Crystal; System; Theory; Remark; Result
gas-phase reaction NbO(OEt)3 → NbO(OEt)2 + OEt; -; CCSD(T)//PBE0-D3(BJ); not checked against measurements; bond dissociation enthalpy (BDE) at 298 K 452.7 kJ mol⁻¹
gas-phase reaction HfCp2(OMe)2 → HfCp2(OMe) + OMe; -; ωB97M(2)//PBE0-D3(BJ); not checked against measurements; bond dissociation enthalpy (BDE) at 298 K 419.4 kJ mol⁻¹
the gas-phase reaction ScCl2(NMe2) → ScCl2 + NMe2; -; ωB97M(2)//PBE0-D3(BJ); not checked against measurements; bond dissociation enthalpy (BDE) at 298 K 379.0 kJ mol⁻¹
gas-phase reaction Ba(OH)2 → Ba(OH) + OH; -; ωB97M-V//PBE0-D3(BJ); not checked against measurements; "bond dissociation enthalpy (BDE) at 298 K 448.5 kJ mol⁻¹; reaction Gibbs free energy at 298 K and 1 bar 410 kJ mol⁻¹; reaction Gibbs free energy at 500 K and 1 bar 384 kJ mol⁻¹; reaction Gibbs free energy at 700 K and 1 bar 358 kJ mol⁻¹"
gas-phase reaction Sn(NMe2)2(OiPr)2 → Sn(NMe2)2(OiPr) + OiPr; -; PBE0-D3(BJ); not checked against measurements; "bond dissociation enthalpy (BDE) at 298 K 291.8 kJ mol⁻¹; ΔS of reaction at T = 298 K and p = 1 bar 200 J/(mol K)"
gas-phase reaction ZnMe(NMe2) → ZnMe + NMe2; -; ωB97M-V//PBE0-D3(BJ); not checked against measurements; "bond dissociation enthalpy (BDE) at 298 K 288.1 kJ mol⁻¹; reaction Gibbs free energy at 298 K and 1 bar 240 kJ mol⁻¹; reaction Gibbs free energy at 500 K and 1 bar 206 kJ mol⁻¹; reaction Gibbs free energy at 700 K and 1 bar 172 kJ mol⁻¹"
gas-phase reaction Ru(PhEt)(cod) → Ru(cod) + PhEt; PhEt: ethylbenzene, cod: 1,5-cyclooctadiene; PBE0-D3(BJ); not checked against measurements; "bond dissociation enthalpy (BDE) at 298 K 244.9 kJ mol⁻¹; ΔS of reaction at T = 298 K and p = 1 bar 204 J/(mol K)"
gas-phase reaction RuCp(SiH3)(CO)2 → RuCp(CO)2 + SiH3; -; PBE0-D3(BJ); not checked against measurements; "bond dissociation enthalpy (BDE) at 298 K 299.1 kJ mol⁻¹; ΔS of reaction at T = 298 K and p = 1 bar 172 J/(mol K)"
gas-phase reaction Ni(PF3)3 → Ni(PF3)2 + PF3; -; ωB97M-V//PBE0-D3(BJ); this method missed its lab check; "bond dissociation enthalpy (BDE) at 298 K 139.3 kJ mol⁻¹; reaction Gibbs free energy at 298 K and 1 bar 96 kJ mol⁻¹; reaction Gibbs free energy at 500 K and 1 bar 63 kJ mol⁻¹; reaction Gibbs free energy at 700 K and 1 bar 31 kJ mol⁻¹"
gas-phase reaction NiMe2(cod) → NiMe2 + cod; cod: 1,5-cyclooctadiene; ωB97M(2)//PBE0-D3(BJ); "not checked against measurements; far from the other functionals; a ground state's spin is unsure"; bond dissociation enthalpy (BDE) at 298 K 308.5 kJ mol⁻¹
the gas-phase reaction Zr(NH2)2(NMe2)2 → Zr(NH2)(NMe2)2 + NH2; -; ωB97M(2)//PBE0-D3(BJ); not checked against measurements; bond dissociation enthalpy (BDE) at 298 K 415.4 kJ mol⁻¹
gas-phase reaction Ti(SiH3)Cl3 → Ti(SiH3)Cl2 + Cl; -; ωB97M-V//PBE0-D3(BJ); -; "bond dissociation enthalpy (BDE) at 298 K 403.3 kJ mol⁻¹; reaction Gibbs free energy at 298 K and 1 bar 356 kJ mol⁻¹; reaction Gibbs free energy at 500 K and 1 bar 324 kJ mol⁻¹; reaction Gibbs free energy at 700 K and 1 bar 293 kJ mol⁻¹"
gas-phase reaction La(NEtMe)3 → La(NEtMe)2 + NEtMe; -; ωB97M-V//PBE0-D3(BJ); not checked against measurements; "bond dissociation enthalpy (BDE) at 298 K 340.3 kJ mol⁻¹; reaction Gibbs free energy at 298 K and 1 bar 281 kJ mol⁻¹; reaction Gibbs free energy at 500 K and 1 bar 238 kJ mol⁻¹; reaction Gibbs free energy at 700 K and 1 bar 197 kJ mol⁻¹"
gas-phase reaction SnMe3(OAc) → SnMe3 + OAc; -; ωB97M-V//PBE0-D3(BJ); not checked against measurements; "bond dissociation enthalpy (BDE) at 298 K 410.8 kJ mol⁻¹; reaction Gibbs free energy at 298 K and 1 bar 357 kJ mol⁻¹; reaction Gibbs free energy at 500 K and 1 bar 318 kJ mol⁻¹; reaction Gibbs free energy at 700 K and 1 bar 280 kJ mol⁻¹"
gas-phase reaction SnMe3(NHiPr) → SnMe3 + NHiPr; -; ωB97M(2)//PBE0-D3(BJ); not checked against measurements; bond dissociation enthalpy (BDE) at 298 K 305.4 kJ mol⁻¹
gas-phase reaction Sn(nBu)Cl3 → SnCl3 + nBu; -; CCSD(T)//PBE0-D3(BJ); -; bond dissociation enthalpy (BDE) at 298 K 286.1 kJ mol⁻¹
gas-phase reaction CuCp(CNMe) → CuCp + CNMe; CNMe: methyl isocyanide; ωB97M(2)//PBE0-D3(BJ); this method missed its lab check; bond dissociation enthalpy (BDE) at 298 K 243.2 kJ mol⁻¹
gas-phase reaction ZnMe(OCH2CF3) → ZnMe + OCH2CF3; -; ωB97M-V//PBE0-D3(BJ); not checked against measurements; "bond dissociation enthalpy (BDE) at 298 K 387.1 kJ mol⁻¹; reaction Gibbs free energy at 298 K and 1 bar 341 kJ mol⁻¹; reaction Gibbs free energy at 500 K and 1 bar 306 kJ mol⁻¹; reaction Gibbs free energy at 700 K and 1 bar 272 kJ mol⁻¹"
gas-phase reaction MoCl5(SMe2) → MoCl5 + Me2S; -; CCSD(T)//PBE0-D3(BJ); -; bond dissociation enthalpy (BDE) at 298 K 84.1 kJ mol⁻¹
gas-phase reaction Ir(hfac)(C2H4)2 → Ir(hfac)(C2H4) + C2H4; hfac: hexafluoroacetylacetonato; ωB97M(2)//PBE0-D3(BJ); not checked against measurements; bond dissociation enthalpy (BDE) at 298 K 247.3 kJ mol⁻¹
the gas-phase reaction SiHEt3 → SiHEt2 + Et; -; ωB97M(2)//PBE0-D3(BJ); -; bond dissociation enthalpy (BDE) at 298 K 370.0 kJ mol⁻¹
gas-phase reaction Sn(tBu)(NMe2)3 → Sn(tBu)(NMe2)2 + NMe2; -; ωB97M(2)//PBE0-D3(BJ); not checked against measurements; bond dissociation enthalpy (BDE) at 298 K 250.6 kJ mol⁻¹
gas-phase reaction BBr3(NH3) → BBr3 + NH3; -; ωB97M-V//PBE0-D3(BJ); this method missed its lab check; "bond dissociation enthalpy (BDE) at 298 K 112.3 kJ mol⁻¹; reaction Gibbs free energy at 298 K and 1 bar 67 kJ mol⁻¹; reaction Gibbs free energy at 500 K and 1 bar 36 kJ mol⁻¹; reaction Gibbs free energy at 700 K and 1 bar 6 kJ mol⁻¹"
gas-phase reaction InF3 → InF2 + F; -; r2SCAN-D4//PBE0-D3(BJ); not checked against measurements; bond dissociation enthalpy (BDE) at 298 K 417.9 kJ mol⁻¹
the gas-phase reaction AlMe2Cl(NCMe) → AlMe2Cl + MeCN; NCMe: acetonitrile; PBE0-D3(BJ); this method missed its lab check; "bond dissociation enthalpy (BDE) at 298 K 83.9 kJ mol⁻¹; ΔS of reaction at T = 298 K and p = 1 bar 144 J/(mol K)"
gas-phase reaction Bi(vinyl)Cl2 → BiCl2 + vinyl; -; r2SCAN-D4//PBE0-D3(BJ); not checked against measurements; bond dissociation enthalpy (BDE) at 298 K 216.0 kJ mol⁻¹
gas-phase reaction SnMe3(NHtBu) → SnMe3 + NHtBu; -; r2SCAN-D4//PBE0-D3(BJ); not checked against measurements; bond dissociation enthalpy (BDE) at 298 K 271.8 kJ mol⁻¹
gas-phase reaction Co(CO)2(NO)(PMe3) → Co(CO)2(NO) + PMe3; -; ωB97M(2)//PBE0-D3(BJ); "this method missed its lab check; the functionals disagree widely; far from the other functionals"; bond dissociation enthalpy (BDE) at 298 K 297.6 kJ mol⁻¹
the gas-phase reaction Ti(NHMe)4 → Ti(NHMe)3 + NHMe; -; CCSD(T)//PBE0-D3(BJ); not checked against measurements; bond dissociation enthalpy (BDE) at 298 K 353.6 kJ mol⁻¹
gas-phase reaction BiCl2 → BiCl + Cl; -; CCSD(T)//PBE0-D3(BJ); "not checked against measurements; spin-orbit coupling is treated only roughly"; bond dissociation enthalpy (BDE) at 298 K 248.2 kJ mol⁻¹
gas-phase reaction SiH2(py) → SiH2 + pyridine; py: pyridine; ωB97M-V//PBE0-D3(BJ); not checked against measurements; "bond dissociation enthalpy (BDE) at 298 K 124.7 kJ mol⁻¹; reaction Gibbs free energy at 298 K and 1 bar 81 kJ mol⁻¹; reaction Gibbs free energy at 500 K and 1 bar 50 kJ mol⁻¹; reaction Gibbs free energy at 700 K and 1 bar 21 kJ mol⁻¹"
gas-phase reaction Si(NMe2)3(SMe) → Si(NMe2)3 + SMe; -; ωB97M(2)//PBE0-D3(BJ); not checked against measurements; bond dissociation enthalpy (BDE) at 298 K 382.7 kJ mol⁻¹